Formula, Case, Functional, Remark, Result
OH-terminated a-MoO3 (4.1 OH/nm²) as a model for molybdenum native oxide, "reaction O-H* + HfCl4 → O-HfCl3* + HCl at a full inhibitor layer of ethanol (bound by EtOH + OH* → C2H5O* + H2O; 3.4 per nm²), in-plane cell area 1.46 nm²", rev-vdW-DF2//r2SCAN+rVV10, not checked against measurements; a structure isn't fully relaxed; one patch of a glass that a learned potential made; the separated products may be too high, overall energy change of reaction from isolated reactants to isolated products 0.05 eV
amorphous Si3N4 surface with 4.3 NH2 nm⁻² and 4.3 NH nm⁻², "reaction NH2* + HexSH → C6H13S* + NH3 (HexSH = hexanethiol), in-plane cell area 1.16 nm²", HSE06-D3(BJ)//r2SCAN+rVV10, not checked against measurements; its edge-sharing tetrahedra may be unusually reactive; one patch of a glass that a learned potential made; the slab has a lower form, reaction energy from the separated reactants to the adsorbed products -1.12 eV; energy of desorption of the volatile product 0.56 eV
disordered RuO2 on Ru(0001) with an OH density of 3.8 nm⁻² (ruthenium native-oxide model), "reaction O-H* + Ru(EtCp)2 → O-Ru(EtCp)* + EtCpH (Ru(EtCp)2 = bis(ethylcyclopentadienyl)ruthenium) at a full inhibitor layer of butanethiol (bound by BuSH + OH* → C4H9S* + H2O; 3.8 per nm²), less one molecule per cell,, in-plane cell area 1.57 nm²", r2SCAN+rVV10, not checked against measurements; its electronic state is in doubt; one patch of a glass that a learned potential made; the reference layer relaxed to a lower form, reaction energy from the separated reactants to the adsorbed products 1.65 eV; overall energy change of reaction from isolated reactants to isolated products 1.76 eV
amorphous HfO2 surface bearing 6.7 OH groups per nm², "reaction O-H* + CoCp2 → O-Co(C5H5)* + CpH (CoCp2 = bis(cyclopentadienyl)cobalt), in-plane cell area 1.19 nm²", r2SCAN+rVV10, not checked against measurements; one patch of a glass that a learned potential made, reaction energy from the separated reactants to the adsorbed products -0.48 eV
clean ruthenium (0001) surface, "reaction Hf(NMe2)4 → C8H23HfN4* + H* (by C-H scission; Hf(NMe2)4 = tetrakis(dimethylamido)hafnium) at a full inhibitor layer of diethyl disulfide (bound by Et2S2 → 2 C2H5S*; 2.5 per nm²), less one molecule per cell,, in-plane cell area 1.57 nm²", optB88-vdW//r2SCAN+rVV10, not checked against measurements; no path to this product was searched, reaction energy from the separated reactants to the adsorbed products -1.34 eV
"Si0.5Ge0.5(100) with OH on the Si end and H on the Ge end of each dimer, placed on alternate sides of the row", "reaction O-H* + Ru(tmm)(CO)3 → O-Ru(CO)3(tmm·H)* (Ru(tmm)(CO)3 = tricarbonyl(trimethylenemethane)ruthenium), in-plane cell area 1.22 nm²", HSE06-D3(BJ)//r2SCAN+rVV10, not checked against measurements; one random arrangement of the alloy, reaction energy from the separated reactants to the adsorbed products -0.66 eV
clean copper (111) surface, "reaction Co(CO)3(NO) → Co(CO)3* + NO* at a full inhibitor layer of aniline (bound by aniline → C6H6N* + ½ H2; 5.4 per nm²), less one molecule per cell,, in-plane cell area 1.48 nm²", rev-vdW-DF2//r2SCAN+rVV10, not checked against measurements, reaction energy from the separated reactants to the adsorbed products 1.50 eV
"methylated amorphous SiO2 (a model of SiOCH), with 2.8 Si-CH3 and 1.4 OH per nm²", "reaction O-H* + Mn(iPr-amd)2 → O-Mn(iPr-amd)* + HiPr-amd (Mn(iPr-amd)2 = bis(N,N'-diisopropylacetamidinato)manganese), 1.45 nm² cell", optB88-vdW//r2SCAN+rVV10, not checked against measurements; one patch of a glass that a learned potential made; the slab may have a lower form, reaction energy from the separated reactants to the adsorbed products -2.33 eV; overall energy change of reaction from isolated reactants to isolated products -0.52 eV; energy of desorption of the volatile product 1.82 eV